Formula & Case & Theory & Remark & Result \\
\hline
silanol-terminated SiO2(101) in the α-cristobalite structure, α_OH = 4.9 OH/nm² (single silanols only) & reaction O-H* + V(NEtMe)4 → O-V(NEtMe)3* + HNEtMe (first ligand exchange), 1.63 nm² surface cell & ωB97M-V//r²SCAN+rVV10 & r2SCAN+rVV10 missed its lab check on barriers; a barrierless path may exist; a higher saddle may lie on the way; the saddle covers only a later part of the step & E_act, measured from the start of the reaction coordinate 0.06 eV; E_TS relative to separated reactants -1.23 eV \\
Ge(110) with a single hydrogen atom chemisorbed on each first-layer germanium atom & etch step (*Ge)(*GeH)2GeH + NF2(g) → (*Ge)(*GeH)2Ge• + NHF2(g) (NF2• taking H), 1.36 nm² surface cell & r²SCAN+rVV10 & this method missed its lab check on barriers; semilocal DFT tends to lower or remove radicals' barriers & activation barrier relative to the adsorbed reactants 0.23 eV; TS energy relative to isolated reactants 0.09 eV; reverse barrier height measured from the adsorbed product state 0.42 eV; maximum energy increase from any state to any later state along the reaction path, counting desorption 0.25 eV \\
Si(110) with a single hydrogen atom chemisorbed on each first-layer silicon atom & etch step (*Si)(*SiH)2Si• + CH3F(g) → (*Si)(*SiH)2SiF + CH3(g) (the dangling bond taking F from CH3F), 1.25 nm² surface cell & HSE06-D3(BJ)//r²SCAN+rVV10 & this method missed its lab check on barriers; semilocal DFT tends to lower or remove radicals' barriers & activation barrier relative to the adsorbed reactants 1.00 eV; TS energy relative to isolated reactants 0.83 eV; reverse barrier height measured from the adsorbed product state 1.75 eV; maximum energy increase from any state to any later state along the reaction path, counting desorption 1.00 eV \\
β-Si3N4(0001) with 6.0 NH2 and 6.0 NH per nm² & etch step (*N)2(*NH)SiF + HF(g) + HF(g) → (*N)2SiF2···*NH2 + HF(g) (HF adding across the Si-N back bond (to *NH), with a second HF as the proton's relay), 1.50 nm² cell & HSE06-D3(BJ)//r²SCAN+rVV10 & r2SCAN+rVV10 missed its lab check on barriers; a higher saddle may lie on the way & activation barrier relative to the adsorbed state 1.20 eV; transition state energy with respect to the separated reactants -0.38 eV; reverse barrier height referenced to an intermediate 0.19 eV; highest overall barrier between any state and a later state, with the desorption step counted 1.77 eV \\